DFT results

| Crystal | Space group | Case | expt. | Theory | Remark | Result |
|---|---|---|---|---|---|---|
| monoclinic V₃S₃SeTe₂ | #8 | - | - | DFT (LDA) | - | calculated electronic band gap 0.00 eV |
| Na2Mg2AsSb | P4mm | - | - | DFT-PBEsol | - | a 4.496 angstrom; unit-cell parameter c 7.391 angstrom; D_calc 3.238 g cm⁻³; average nearest-neighbor distance 2.857 angstrom |
| cubic ordered Zr₀.₇₅Ti₀.₂₅O₂ | #215 | +0.8% biaxial strain parallel to (001) | - | rigid-ion Morse (force field) | - | cell volume per atom 11.2 Å³/atom |
| HfW2S6 | P-31m | - | - | vdW-DF-C09 | - | formation energy from the elements -1.07 eV/atom |
| hexagonal dinickel germanide (Ni₂Ge) | #194 | -1% biaxial strain parallel to (11-20) | - | PBEsol+DMFT | - | largest paramagnetic-state d-shell local moment at long times 0.081 Bohr magnetons; max. instantaneous d moment 0.993 Bohr magnetons; quasi-particle mass in units of the bare band mass 1.344 |
| monoclinic ordered Ba₀.₅Sr₀.₅MoO₄ | #6 | +1.6% biaxial strain parallel to (100) | - | PET-OMAD-S (machine-learned potential) | - | strain energy Es 1.132 meV/atom; half-trace of the in-plane stress tensor (compression negative) 0.694 GPa |
| monoclinic Sn₃Ba₂O₈ | #12 | - | - | PBEsol+D3 | without LO-TO splitting | highest Γ-point phonon frequency 595 cm-1 |
| trigonal Zn₃STe₂ | #156 | - | - | DFT-HSE06 | - | calculated electronic band gap 1.37 eV |
| tetragonal Ti₃Se₂ | #139 | - | - | BEEF-vdW | - | density of states N(E) averaged over approximately EF ± 0.2 eV 0.492 states/eV per atom; Voigt–Reuss–Hill shear modulus 32.34 GPa; modulus of elasticity (Hill average) 78.15 GPa; stiffness matrix element C11 175.5 GPa; stiffness matrix element C12 73.38 GPa; stiffness matrix element C13 8.00 GPa |
| trigonal WTiCdO₆ | #149 | - | - | r²SCAN+rVV10 | - | CBM effective mass 1.39 m_0 |
| Na2ScInBr6 | R3 | - | - | DFT-HSE06 | - | calculated electronic band gap 3.35 eV |
| orthorhombic CdMg₂Se₃ | #36 | - | - | mTASK | - | calculated electronic band gap 4.28 eV |
| Ag8Ga | I4/mmm | - | - | DFT (LDA) | - | density of states N(E) averaged over approximately EF ± 0.2 eV 0.283 states/eV per atom |
| hexagonal magnesium nitride (Mg₃N₂) | #194 | -1.5% biaxial strain parallel to (0001) | unstrained Mg3N2 (anti-bixbyite, Ia-3): band gap 2.8 eV | DFT-HSE06 | - | calculated direct band gap 2.591 eV; strain energy Es 5.422 meV/atom; half-trace of the in-plane stress tensor (compression negative) -4.791 GPa |
| tetragonal ZnAlZr | #107 | - | - | r²SCAN+SOC | - | density of states N(E) averaged over approximately EF ± 0.2 eV 0.527 states/eV per atom; mean carrier speed at the Fermi energy 5.051 10⁵ m/s |
| trigonal Si₃C | #156 | at p = 5 GPa | - | DFT-HSE06 | - | density of states N(E) averaged over approximately EF ± 0.2 eV 0.169 states/eV per atom; mean carrier speed at the Fermi energy 5.211 10⁵ m/s |